Within r2SCAN ΔSCF on r2SCAN+rVV10 geometries, an O atom (bonded to C, and to 2 Hf of the surface) of intact adsorbed CO2 on bare monoclinic HfO2(001) (coverage 0.95 per nm²) (remark: its lab check passed, but had no case like this; the surface is metastable, as it has a lower form) is found to have a binding energy E_b of the oxygen 1s level with respect to the vacuum level of the surface without adsorbates (calibrated to one measured line) of 538.47 eV, a XPS chemical shift of O 1s from the substrate component of 2.42 eV, an O 1s XPS shift due to initial-state effects, measured from the substrate's own peak of 1.45 eV and a ΔBE_final(O 1s) vs. substrate peak of 0.97 eV.